Simulation summary

At the r²SCAN level, cleavage through a sheet of interstitial O in the (111) plane of Ir (space group Fm-3m) (3.91 O per nm² or 1 per 4 primitive cells of the plane, neutral cell, cut between atomic planes 2.22 Å apart) shows a traction at a rigid opening displacement of 0.25 Å of 27.9 GPa, a traction at a rigid opening displacement of 0.36 Å of 29.8 GPa, a traction at a rigid opening displacement of 0.45 Å of 29.2 GPa, a traction at a rigid opening displacement of 0.65 Å of 24.7 GPa, a traction at a rigid opening displacement of 0.9 Å of 18.0 GPa and a traction at a rigid opening displacement of 1.4 Å of 8.70 GPa.

At the r²SCAN level, decohesion at a (10-10) layer of sulfur atoms substituting for nitrogen in hexagonal AlN (space group P6_3mc) (wurtzite structure, 1.62 S per nm² or 1 per 4 primitive cells of the plane, neutral cell, cut between atomic planes 1.79 Å apart, with Al and N outermost on both sides) shows a traction at a rigid opening displacement of 0.25 Å of 34.9 GPa, a traction at a rigid opening displacement of 0.45 Å of 40.3 GPa, a traction at a rigid opening displacement of 0.65 Å of 37.6 GPa, a traction at a rigid opening displacement of 0.9 Å of 30.2 GPa, a traction at a rigid opening displacement of 1.4 Å of 15.4 GPa and a traction at a rigid opening displacement of 2.2 Å of 4.34 GPa.

According to r²SCAN, (10-11) cleavage of rhombohedral LiTaO3 (space group R3c) (LiNbO3-type structure, a corrugated cut whose sides interlock by 0.60 Å, with O outermost on both sides) (remark: this cut was chosen for its relaxed work, and a flat one may break fewer bonds) has a traction at a rigid opening displacement of 1.05 Å of 30.8 GPa, a traction at a rigid opening displacement of 1.4 Å of 23.5 GPa, a traction at a rigid opening displacement of 1.9 Å of 14.2 GPa, a traction at a rigid opening displacement of 2.6 Å of 6.04 GPa and a traction at a rigid opening displacement of 3.6 Å of 1.64 GPa.

According to r²SCAN, cleavage along a (10-10) plane decorated with C interstitials in hexagonal TaN (space group P-6m2) (WC-type structure, 2.95 C per nm² or 1 per 4 primitive cells of the plane, neutral cell, cut between atomic planes 1.70 Å apart, with N outermost on one side and Ta on the other) (remark: r2SCAN probably overstates the clean faces' magnetism) has a traction at a rigid opening displacement of 2.2 Å of 2.16 GPa.